DFT results

Calculations on vanadium diselenide (space group #166) (cell parameters taken from SnSe2) with vdW-DF-C09 yield a magnetic moment of 0.4 Bohr magnetons per atom.

Calculations on Na2IrF6 (space group P-31m) (at 2.5 GPa) with r²SCAN yield a magnetic moment of 0.1 Bohr magnetons per atom.

Calculations on HfVPt2Se8 (space group P2/m) (spins alternating (100) planes) with rVV10 yield a magnetic moment of 0.0 Bohr magnetons per atom.

Calculations on Pt5Ni4Co (space group #123) with GGA-PBEsol yield a magnetic moment of 0.6 Bohr magnetons per atom.

Calculations on CaNiO2 (space group #123) with PBEsol+SOC yield a magnetic moment of 0.0 Bohr magnetons per atom.

Calculations on TiAg2Pt (space group #123) with r²SCAN-L yield a magnetic moment of 0.3 Bohr magnetons per atom.

Calculations on La2FeIr4Ge3 (space group #115) with GGA-PBEsol (remark: not the ground state) yield a magnetic moment of 0.2 Bohr magnetons per atom.

Calculations on spinel GeFe2O4 with GGA-PBEsol yield a magnetic moment of 1.1 Bohr magnetons per atom.